Computed values

gas-phase reaction TaBr → Ta + Br / ωB97M-V//PBE0-D3(BJ) (remark: spin-orbit coupling is treated only roughly; a ground state's spin is unsure) / bond dissociation enthalpy at 298 K 321.8 kJ/mol / Gibbs energy of reaction at 298 K and 1 bar 294 kJ/mol / Gibbs energy of reaction at 500 K and 1 bar 275 kJ/mol / Gibbs energy of reaction at 700 K and 1 bar 256 kJ/mol
gas-phase reaction Si(NHtBu)4 → Si(NHtBu)3 + NHtBu / ωB97M-V//PBE0-D3(BJ) (remark: not checked against measurements) / bond dissociation enthalpy at 298 K 441.8 kJ/mol / Gibbs energy of reaction at 298 K and 1 bar 378 kJ/mol / Gibbs energy of reaction at 500 K and 1 bar 333 kJ/mol / Gibbs energy of reaction at 700 K and 1 bar 288 kJ/mol
gas-phase reaction TaCl4(Me-amd) → TaCl4 + Me-amd, Me-amd: N,N'-dimethylacetamidinato / PBE0-D3(BJ) (remark: not checked against measurements) / bond dissociation enthalpy at 298 K 373.1 kJ/mol / reaction entropy at 298 K and 1 bar 186 J/(mol K)
gas-phase reaction Ni(CO)3(PF3) → Ni(CO)2(PF3) + CO / CCSD(T)//PBE0-D3(BJ) (remark: the program warned about an electronic state) / bond dissociation enthalpy at 298 K 136.6 kJ/mol
gas-phase reaction AsH2(SH) → AsH2 + SH / ωB97M-V//PBE0-D3(BJ) (remark: not checked against measurements) / bond dissociation enthalpy at 298 K 251.4 kJ/mol / Gibbs energy of reaction at 298 K and 1 bar 210 kJ/mol / Gibbs energy of reaction at 500 K and 1 bar 181 kJ/mol / Gibbs energy of reaction at 700 K and 1 bar 153 kJ/mol
gas-phase reaction BMe2I → BMe2 + I / ωB97M(2)//PBE0-D3(BJ) (remark: not checked against measurements) / bond dissociation enthalpy at 298 K 361.3 kJ/mol
the gas-phase reaction SeMe(NHMe) → SeMe + NHMe / CCSD(T)//PBE0-D3(BJ) (remark: not checked against measurements) / bond dissociation enthalpy at 298 K 220.7 kJ/mol
gas-phase reaction ZnH(NH2) → ZnH + NH2 / r²SCAN-D4//PBE0-D3(BJ) (remark: not checked against measurements) / bond dissociation enthalpy at 298 K 340.3 kJ/mol
gas-phase reaction GeMe3(GeH3) → GeMe3 + GeH3 / ωB97M-V//PBE0-D3(BJ) / bond dissociation enthalpy at 298 K 288.1 kJ/mol / Gibbs energy of reaction at 298 K and 1 bar 239 kJ/mol / Gibbs energy of reaction at 500 K and 1 bar 205 kJ/mol / Gibbs energy of reaction at 700 K and 1 bar 172 kJ/mol
gas-phase reaction P(iBu)Cl2 → PCl2 + iBu / ωB97M(2)//PBE0-D3(BJ) / bond dissociation enthalpy at 298 K 296.8 kJ/mol
the gas-phase reaction SnH2(NCMe) → SnH2 + MeCN, NCMe: acetonitrile / ωB97M(2)//PBE0-D3(BJ) (remark: not checked against measurements) / bond dissociation enthalpy at 298 K 58.6 kJ/mol
the gas-phase reaction MoF(OH)4 → MoF(OH)3 + OH / ωB97M(2)//PBE0-D3(BJ) (remark: not checked against measurements) / bond dissociation enthalpy at 298 K 348.8 kJ/mol
gas-phase reaction BH2(NEtMe) → BH(NEtMe) + H / PBE0-D3(BJ) (remark: not checked against measurements) / bond dissociation enthalpy at 298 K 426.1 kJ/mol / reaction entropy at 298 K and 1 bar 119 J/(mol K)
gas-phase reaction SbMe2(NEtMe) → SbMe2 + NEtMe / ωB97M(2)//PBE0-D3(BJ) (remark: not checked against measurements) / bond dissociation enthalpy at 298 K 228.3 kJ/mol
gas-phase reaction MgCp(NHMe) → MgCp + NHMe / ωB97M(2)//PBE0-D3(BJ) (remark: not checked against measurements) / bond dissociation enthalpy at 298 K 300.8 kJ/mol
gas-phase reaction VCl3(NHtBu) → VCl3 + NHtBu / ωB97M(2)//PBE0-D3(BJ) (remark: not checked against measurements) / bond dissociation enthalpy at 298 K 314.5 kJ/mol
the gas-phase reaction SiMe3(OCH2CF3) → SiMe3 + OCH2CF3 / PBE0-D3(BJ) (remark: not checked against measurements) / bond dissociation enthalpy at 298 K 470.5 kJ/mol / reaction entropy at 298 K and 1 bar 188 J/(mol K)
the gas-phase reaction MoO2Cl2(PH3) → MoO2Cl2 + PH3 / PBE0-D3(BJ) (remark: this method missed its lab check) / bond dissociation enthalpy at 298 K 26.0 kJ/mol / reaction entropy at 298 K and 1 bar 144 J/(mol K)
gas-phase reaction AlMe2(dmae) → AlMe2 + dmae, dmae: 2-dimethylaminoethoxo / ωB97M-V//PBE0-D3(BJ) in PySCF (remark: not checked against measurements) / bond dissociation enthalpy at 298 K 581.2 kJ/mol
gas-phase reaction Ti(nPr)(NMe2)3 → Ti(NMe2)3 + nPr / r²SCAN-D4//PBE0-D3(BJ) / bond dissociation enthalpy at 298 K 246.8 kJ/mol
gas-phase reaction CoF3 → CoF2 + F / r²SCAN-D4//PBE0-D3(BJ) (remark: the program warned about an electronic state) / bond dissociation enthalpy at 298 K 344.6 kJ/mol
gas-phase reaction GaMe2(OtBu) → GaMe(OtBu) + Me / PBE0-D3(BJ) (remark: not checked against measurements) / bond dissociation enthalpy at 298 K 300.0 kJ/mol / reaction entropy at 298 K and 1 bar 162 J/(mol K)
the gas-phase reaction Pt(triaz)2 → Pt(triaz) + triaz, triaz: 1,3-diisopropyltriazenido / r²SCAN-D4//PBE0-D3(BJ) (remark: not checked against measurements) / bond dissociation enthalpy at 298 K 420.1 kJ/mol
gas-phase reaction Hf(NCO)(OMe)3 → Hf(OMe)3 + NCO / ωB97M(2)//PBE0-D3(BJ) (remark: not checked against measurements) / bond dissociation enthalpy at 298 K 529.5 kJ/mol
gas-phase reaction NbMeCl4 → NbCl4 + Me / CCSD(T)//PBE0-D3(BJ) (remark: not checked against measurements) / bond dissociation enthalpy at 298 K 166.1 kJ/mol
gas-phase reaction Ta(O)Me3 → Ta(O)Me2 + Me / ωB97M-V//PBE0-D3(BJ) / bond dissociation enthalpy at 298 K 341.2 kJ/mol / Gibbs energy of reaction at 298 K and 1 bar 295 kJ/mol / Gibbs energy of reaction at 500 K and 1 bar 262 kJ/mol / Gibbs energy of reaction at 700 K and 1 bar 228 kJ/mol
gas-phase reaction SbMe2 → SbMe + Me / ωB97M(2)//PBE0-D3(BJ) / bond dissociation enthalpy at 298 K 228.0 kJ/mol
gas-phase reaction FeCp2 → FeCp + Cp / ωB97M(2)//PBE0-D3(BJ) (remark: not checked against measurements; far from the other functionals; a ground state's spin is unsure) / bond dissociation enthalpy at 298 K 614.4 kJ/mol
the gas-phase reaction GeH3(OtBu) → GeH3 + OtBu / r²SCAN-D4//PBE0-D3(BJ) (remark: not checked against measurements) / bond dissociation enthalpy at 298 K 338.3 kJ/mol
gas-phase reaction SnMe3(NH2) → SnMe2(NH2) + Me / ωB97M-V//PBE0-D3(BJ) / bond dissociation enthalpy at 298 K 282.7 kJ/mol / Gibbs energy of reaction at 298 K and 1 bar 238 kJ/mol / Gibbs energy of reaction at 500 K and 1 bar 206 kJ/mol / Gibbs energy of reaction at 700 K and 1 bar 174 kJ/mol
gas-phase reaction WCl5(CO) → WCl5 + CO / PBE0-D3(BJ) (remark: this method missed its lab check; spin-orbit coupling is treated only roughly) / bond dissociation enthalpy at 298 K 50.5 kJ/mol / reaction entropy at 298 K and 1 bar 146 J/(mol K)
gas-phase reaction YCp2(iPr) → YCp2 + iPr / ωB97M(2)//PBE0-D3(BJ) (remark: not checked against measurements) / bond dissociation enthalpy at 298 K 254.4 kJ/mol